## rhombohedral V2Ca3O8 [R-3m, No. 166]
r2SCAN+U results
ρ: 3.22 g/cm3
E_compound − E_competing phases: 37 meV/atom
measured: V2Ca3O8 (II, trigonal, R3c): density 3.172 g/cm³

## Na2MnVF6 [P21/c]
DFT (PBE) results
ρ: 3.42 g/cm3
E_compound − E_competing phases: 86 meV/atom
cohesive energy (E_coh): 4.38 eV/atom

## trigonal Ga2CaLiGe2 [P-3m1, No. 164]
DFT (PBE) results
ρ: 4.63 g/cm3
E_compound − E_competing phases: 35 meV/atom
cohesive energy (E_coh): 3.07 eV/atom
D(EF): 0.23 per eV per atom

## orthorhombic BiCaNa [Pnma, No. 62]
r2SCAN+rVV10 results
ρ: 4.99 g/cm3
E_compound − E_competing phases: -33 meV/atom
cohesive energy (E_coh): 2.80 eV/atom

## tetragonal Al4Re3W [P4mm, No. 99]
r2SCAN meta-GGA results
ρ: 12.28 g/cm3
E_compound − E_competing phases: -14 meV/atom
cohesive energy (E_coh): 5.95 eV/atom
D(EF): 0.31 per eV per atom

## orthorhombic Gd2CaNa2O5 [Cmcm, No. 63]
DFT (PBE) results
ρ: 5.54 g/cm3
E_compound − E_competing phases: 16 meV/atom
cohesive energy (E_coh): 5.45 eV/atom

## hexagonal Ni4LaB [P6/mmm, No. 191]
r2SCAN meta-GGA results
ρ: 8.26 g/cm3
E_compound − E_competing phases: -2 meV/atom
cohesive energy (E_coh): 5.17 eV/atom
D(EF): 0.40 per eV per atom

## hexagonal WCl3 [P63/mcm, No. 193]
r2SCAN+U results
ρ: 4.35 g/cm3

## tetragonal Mn2La2Si2N [P42/nmc, No. 137]
r2SCAN meta-GGA results
ρ: 5.37 g/cm3
cohesive energy (E_coh): 4.74 eV/atom
D(EF): 0.761 per eV per atom

## hexagonal NiLuP [P63/mmc, No. 194]
r2SCAN meta-GGA results
ρ: 9.23 g/cm3
E_compound − E_competing phases: -73 meV/atom
cohesive energy (E_coh): 5.41 eV/atom
D(EF): 0.38 per eV per atom

## orthorhombic YbLiSb [Pnma, No. 62]
r2SCAN+rVV10 results
ρ: 7.20 g/cm3
E_compound − E_competing phases: -66 meV/atom
cohesive energy (E_coh): 3.28 eV/atom
D(EF): 0.30 per eV per atom

## monoclinic NiCdF5 [C2/c, No. 15]
r2SCAN+U results
ρ: 4.77 g/cm3

## tetragonal CoCu2Sr2O2S2 [I4/mmm, No. 139]
r2SCAN meta-GGA results
ρ: 5.42 g/cm3
E_compound − E_competing phases: 74 meV/atom
cohesive energy (E_coh): 4.63 eV/atom

## cubic CdPd2Y [Fm-3m, No. 225]
DFT (PBE) results
ρ: 8.79 g/cm3
E_compound − E_competing phases: -12 meV/atom
cohesive energy (E_coh): 3.82 eV/atom
D(EF): 0.51 per eV per atom

## orthorhombic NiVB2 [Pmma, No. 51]
DFT (PBE) results
ρ: 6.28 g/cm3
cohesive energy (E_coh): 6.11 eV/atom
D(EF): 0.55 per eV per atom

## hexagonal Re6BC2 [P63/mmc, No. 194]
r2SCAN meta-GGA results
ρ: 18.23 g/cm3
E_compound − E_competing phases: 4 meV/atom
cohesive energy (E_coh): 7.55 eV/atom
D(EF): 0.29 per eV per atom